First-principles data

A (100) slab of YAgS$_2$ (P2/m, monoclinic) (19.4 Å film) was studied in N12, where its theoretical band gap equals 2.12 eV.
Ag2ClBr (I-42d) was studied in HSEsol, where its theoretical band gap equals 2.39 eV.
ordered BeZnTe$_{0.5}$S$_{1.5}$ (Cm, monoclinic) was studied in DFT-PBEsol, where its theoretical band gap equals 1.22 eV.
A (110) slab of Mo$_8$Ru (I4/mmm, tetragonal) (13.2 Å film) was studied in HISS, where its theoretical band gap equals 0.00 eV.
Within DFT-HSE06, a (100) slab of SrPdAuSi$_2$ (I-4m2, tetragonal) (8.7 Å film) is found to have a theoretical band gap of 0.00 eV.
Within DFT-HSE06, BaPdO$_3$ (C2/m, monoclinic) is found to have a theoretical band gap of 3.33 eV.
SrHOBr (P6$_3$mc, hexagonal) was studied in HISS, where its theoretical band gap equals 6.31 eV.
A (010) surface slab of MgPd$_3$P (about 8 Å thick (on the ordered crystal's own axes)) was studied in HISS+SOC, where its theoretical band gap equals 0.00 eV.
Within DFT-HSE06, a (11-20) slab of LaNi$_2$In (P6$_3$/mmc, hexagonal) (11.0 Å film) is found to have a theoretical band gap of 0.00 eV.
Cr$_2$MoCo$_5$ (Cmmm, orthorhombic) was studied in PBEsol+DMFT, where its theoretical band gap equals 0.00 eV.
Within DFT-r2SCAN, Ta$_2$Ge (Pnma, orthorhombic) is found to have a theoretical band gap of 0.00 eV. As measured, Ta2Ge (phase not stated) has a band gap of 0 eV (a metal, no gap).
Within GW (G0W0 from PBEsol), Ca$_2$Zn$_2$AsPH$_2$ (Cm, monoclinic) is found to have a theoretical band gap of 1.66 eV.
Within PBE0, ordered PbSbO$_2$I$_{0.5}$Cl$_{0.5}$ (Amm2, orthorhombic) is found to have a theoretical band gap of 3.50 eV.
hafnium(IV) nitride (Pnma, orthorhombic) was studied in v2-sregTM, where its theoretical band gap equals 1.17 eV. As measured, Hf3N4 (cubic Th3P4 type, I-43d) has a band gap of 1.8 eV (nearly direct; spectroscopy combined with theory, soft X-ray spectroscopy).
A (10-10) film of Y3Sb2Te (about 11 Å thick ({211} on the underlying cubic axes), with Sc for the outermost Y) was studied in DFT-PBEsol, where its theoretical band gap equals 0.00 eV.
Ta2AuAl (P4mm) was studied in HSEsol, where its theoretical band gap equals 0.00 eV.